DFT results

Calculations on the band of the N-H stretch of weakly hydrogen-bonded NH bonded to two Si (mixed with the antisymmetric N-H stretch of NH2 bonded to Hf and Si; one mode per cell) at the reacting site after the step N-H* + Hf(NMe2)4 → N-Hf(NMe2)3* + HNMe2 on NH2/NH-terminated β-Si3N4(0001) (6.0 NH2 nm⁻², 6.0 NH nm⁻²) (1.5 nm² supercell) with DFT (PBEsol) (remark: not checked against measurements; the product may have lower forms; rough, from few k-points) yield an I_IR per cell (in-plane, x + y) of 120 km/mol.